Computed values

[LDA (VWN)] Th3ScAs4 (Pm-3m): DOS within ~0.4 eV of E_F = 0.613 states/eV per atom